First-principles data

| Compound | Symmetry | Method | Remark | Electron effective mass [m_e] |
|---|---|---|---|---|
| Sc2InYN4 | Cmmm | DFT (PBEsol) | - | 0.28 |
| Al1 Au1 Se4 Si1 | I-4 | DFT (PBEsol) | - | 0.16 |
| ordered Sn0.75Ge0.25S2 | C2 | DFT (PBEsol) | - | 0.32 |
| Cd2 Pb4 Se5 Te1 | P-3m1 | DFT (r2SCAN) | - | 0.17 |
| Hf2SnSSe5 | P3m1 | rVV10 | - | 0.45 |
| Cd1 Mg1 O4 Pt1 | Imma | DFT (PBEsol) | - | 0.46 |
| aluminum orthoniobate (AlNbO4) | F-43m | LDA+U | doubtful | 2.16 |
| In2 N3 Sc1 | Imm2 | AM05 | - | 0.25 |
| Eu1 F1 Li1 S1 | P4/nmm | DFT (r2SCAN) | - | 0.53 |
| Hg1 S2 Sn1 | R3m | DFT (r2SCAN) | - | 0.18 |
| strontium dithionate (SrS2O6) | R3 | r2SCAN+D3(BJ)-ATM | - | 0.93 |
| Al1 Au1 In4 Se8 | P-42m | MGGAC | - | 0.20 |